Q: What does r2SCAN give for a Ga atom (bonded to 5 O at 1.87 to 2.21 Å) in non-crystalline InGaZnO4 formed by cooling at 270 kelvin per picosecond (quenched sample no. 4, free of defects) (remark: such values missed their lab check; a learned potential made the glass)?
A: The ⁷¹Ga NMR quadrupolar coupling parameter C_Q is -24.1 MHz and the asymmetry ηQ of the quadrupole coupling tensor is 0.34.